1. GdTiGe (I4/mmm), -2% biaxial strain in the (001) plane: PBEsol strain along the (001) plane normal 1.365 %
2. SnIn4 (C2/m, monoclinic), +1.5% (001) biaxial strain: PBE strain along the (001) plane normal -0.968 %
3. Ni11Ge2Te4 (P4mm, tetragonal), -1% (001) biaxial strain: rVV10 strain along the (001) plane normal 1.300 %
4. Au2NaKRb4O2 (P4/mmm, tetragonal), -3% (001) biaxial strain: PBEsol strain along the (001) plane normal 1.266 %
5. In2Sc3N5 (I4/mmm, tetragonal), -1% (001) biaxial strain: PBEsol strain along the (001) plane normal 0.778 %
6. MoTa3 (P4/mmm, tetragonal), -2.25% (001) biaxial strain: LDA strain along the (001) plane normal 2.395 %
7. CdCaO2 (P4/mmm, tetragonal), +1.2% (001) biaxial strain: PBE strain along the (001) plane normal -0.871 %
8. Fe2InAgTe4 (I-42m, tetragonal), +0.75% (001) biaxial strain: PBEsol strain along the (001) plane normal -1.094 %
9. Li3SbO4 (I4/mmm, tetragonal), +0.8% (001) biaxial strain: PBEsol strain along the (001) plane normal -0.738 %
10. pseudocubic In2CdSe4, -0.5% (001) biaxial strain: r²SCAN strain along the (001) plane normal 0.558 %
11. Sn2Cu5Ag4Sb (Cm, monoclinic), -4.5% (001) biaxial strain: PBEsol strain along the (001) plane normal 7.492 %
12. rutile-type ZrO2, -0.75% (001) biaxial strain: PBEsol strain along the (001) plane normal 0.504 %
13. Co3Pd2 (R-3m, rhombohedral), -0.8% (001) biaxial strain: PBEsol strain along the (001) plane normal 0.527 %
14. Li4Na2HgPb (P4/mmm), -0.8% biaxial strain in the (001) plane: PBEsol strain along the (001) plane normal 0.659 %
15. Cs2LiAsI6 (P4/mmm), +1% biaxial strain in the (001) plane: PBEsol strain along the (001) plane normal -0.771 %
16. gamma-Nb4N3 (I4/mmm), -1.2% biaxial strain in the (001) plane: PBEsol strain along the (001) plane normal 0.528 %
17. Hg2BaSi2Se7 (Pc, monoclinic), +3% (001) biaxial strain: PBEsol strain along the (001) plane normal -2.557 %
18. AuHf2 (I4/mmm, tetragonal), +0.75% (001) biaxial strain: PBEsol strain along the (001) plane normal -0.993 %
19. Al3Ga3Zr2 (I-4m2, tetragonal), -0.8% (001) biaxial strain: PBEsol strain along the (001) plane normal 0.397 %
20. HgCdSe2 (P-4m2, tetragonal), +1% (001) biaxial strain: PBEsol strain along the (001) plane normal -1.573 %
21. Ru2NbTa (P4/mmm, tetragonal), +1.5% (001) biaxial strain: PBEsol strain along the (001) plane normal -1.706 %
22. α-Zn3P2 (P42/nmc), +1% biaxial strain in the (001) plane: PBEsol strain along the (001) plane normal -1.067 %
23. MnFePd3Ni3 (P-4m2), +2% biaxial strain in the (001) plane: PBEsol strain along the (001) plane normal -2.339 %
24. CdZnS2 (P-4m2), +1.5% biaxial strain in the (001) plane: PBEsol strain along the (001) plane normal -2.015 %
25. BaFeCoAs2 (I-4m2), +1% biaxial strain in the (001) plane: PBE strain along the (001) plane normal -1.087 %
26. Ga3Ni9C (P4/mmm, tetragonal), +1.5% (001) biaxial strain: PBE strain along the (001) plane normal -2.006 %
27. rutile TiO2 (P42/mnm), +1.5% biaxial strain in the (001) plane: PBEsol strain along the (001) plane normal -0.904 %
28. MoWO6 (P4mm, tetragonal), +2.4% (001) biaxial strain: PBE strain along the (001) plane normal -2.354 %
29. RuFe (P4/nmm, tetragonal), -1.5% (001) biaxial strain: PBEsol strain along the (001) plane normal 2.026 %
30. TiZrBa2O6 (P4mm, tetragonal), -2% (001) biaxial strain: PBE strain along the (001) plane normal 2.053 %
31. Pb2Hg3S5 (I-4m2), -2% biaxial strain in the (001) plane: PBEsol strain along the (001) plane normal 2.859 %
32. Si5C3Ge2 (I-4m2, tetragonal), -1.6% (001) biaxial strain: PBEsol strain along the (001) plane normal 1.380 %